Q: What does r2SCAN give for Ba2TiIrO6 (No. 225) (remark: metallic, and in good metals electrons carry most of the heat)?
A: The B/G ratio is 1.90, the compressional wave velocity is 6.34 km s⁻¹, the transverse speed of sound is 3.53 km s⁻¹, the Debye velocity is 3.93 km s⁻¹, the Θ_D is 500 K and the minimum lattice thermal conductivity is 1.4 W/m-K.

Q: What does r2SCAN+U give for K3AgNi2F9 (C2/m)?
A: The mean K Bader volume is 18.4 Å^3, the mean Ag Bader volume is 14.5 Å^3, the mean Ni Bader volume is 8.4 Å^3 and the mean F Bader volume is 13.7 Å^3.

Task: estimate the r2SCAN result for ordered Au3Ga0.5Al0.5 (No. 139).
Answer: volume-normalized absorption cross section of a small nanosphere in water (400–700 nm) 22 μm²/μm³ and volume-normalized absorption cross section of a small nanosphere in water (700–1350 nm) 2.7 μm²/μm³

Q: What does HSE06 give for K2Na4Fe2O5 (No. 136)?
A: The calculated E_g is 2.98 eV.

Task: estimate the r2SCAN shifted to the HSE06 gap result for K4La3BiO8 (No. 166).
Answer: static refractive index n(0) 1.96, clamped-ion dielectric permittivity ε(∞) 3.84, index of refraction at 589 nm 2.01, Δn(λ → ∞) 0.124, optical anisotropy Δn (589 nm) 0.136 and Abbe coefficient 25

Task: estimate the HSE06 result for CaMn3Sn4O12 (Im-3).
Answer: maximum absolute local magnetic moment on Mn (atomic-sphere integration) 4.21 μ_B

Task: estimate the r2SCAN+rVV10 result for C2H9GaN2 (No. 9).
Answer: average Bader charge of N -0.84 e, average Bader charge of H -0.03 e, average Bader charge of Ga 1.34 e and average Bader charge of C 0.31 e

Task: estimate the r2SCAN result for HgVTeO6 (No. 15).
Answer: E_hull 28 meV/atom, energy of cohesion 4.17 eV atom⁻¹, mass density 6.60 g/cm³ and heat of formation with spin-orbit effects included -1.440 eV atom⁻¹

Task: estimate the r2SCAN result for NbCrP (P-62m).
Answer: incompressibility 193 GPa

Q: What does r2SCAN give for Ba8PtAs2 (No. 12)?
A: The calculated band gap with SOC is 0.00 eV.

Task: estimate the r2SCAN result for Ca3RhIn3Ge2 (No. 189).
Answer: volume per atom 22.8 Å³/atom

Task: estimate the r2SCAN+rVV10 result for GaC5NH5I3 (P-1).
Answer: mean N Bader volume 13.5 Å^3, mean H Bader volume 6.5 Å^3, mean Ga Bader volume 13.9 Å^3, mean C Bader volume 11.0 Å^3 and mean I Bader volume 52.5 Å^3